First-principles data

Crystal & Space group & Case & Method & E_vac − E_CBM [eV] \\
\hline
danburite (CaSi2B2O8) & - & (001) face, CaB2O3-terminated, with 2 O beneath, from the bulk band edges & r²SCAN & 1.1 \\
SnSr2 & Pnma, No. 62 & (100) face, Sr-terminated, with Sr and 2 Sn beneath, from the bulk band edges & HSE & 1.8 \\
SnCdSbP & Cc, No. 9 & (110) face, terminated by a half layer of Sb, with Cd beneath, from the bulk band edges & HSE & 4.2 \\
Bi2Sr4O & I4/mmm, No. 139 & (001) face, Sr-terminated, with Bi beneath, from the bulk band edges & r2SCAN+rVV10 & 2.6 \\
Ni4MgO8 & R-3m, No. 166 & (01-12) face, O-terminated, with Ni2O2 beneath, from the bulk band edges & HSE & 5.4 \\
MgMnC2O6 & R-3, No. 148 & (01-12) face, terminated by a half layer of O, with a half layer of C2O2, a half layer of O and MgMn beneath, from the bulk band edges & r2SCAN+U & 2.7 \\
TaZnO3 & P-1, No. 2 & (001) face, O-terminated, with TaO beneath, from the bulk band edges & HSE & 3.9 \\
La2O2Te & I4/mmm, No. 139 & (001) face, terminated by a half layer of Te, with La beneath, from the bulk band edges & r²SCAN & 3.7 \\
La2O2(SO4) & C2/c & (001) surface, ending in La over O, from the bulk band edges & HSE & -0.9 \\
Cs3NaPt2(CN)8·3H2O & C2/c & (11-1) surface, ending in H over N2H, from the bulk band edges & r2SCAN+rVV10 & 3.9 \\
MgNa3HP2O8 & P-1, No. 2 & (010) face, terminated by a half layer of NaMg, with 2 O beneath, from the bulk band edges & r²SCAN & 0.2 \\
YKGeS4 & P21, No. 4 & (10-4) face, terminated by K (out of K2Y2), with S, a half layer of K2Y2, Ge, 3 S, S, 3 S, Ge, KY2 (out of K2Y2) and Ge beneath, from the bulk band edges & HSE & 1.1 \\
MgBa2SeO6 & Fm-3m, No. 225 & (210) face, terminated by a half layer of Ba2O2, with O beneath, from the bulk band edges & HSE & 3.0 \\
Ga2SrS4 & Cccm, No. 66 & (011) face, terminated by 2 S, with Ga beneath, from the bulk band edges & r²SCAN & 3.5 \\
ZnBa2AsN & P21/m, No. 11 & (001) face, Ba-terminated, with As beneath, from the bulk band edges & r2SCAN+rVV10 & 1.6 \\
Rb2PbCr2O8 & R-3m & (11-20) surface, ending in 2 O over Rb2PbCr2O4, from the bulk band edges & r²SCAN & 4.4 \\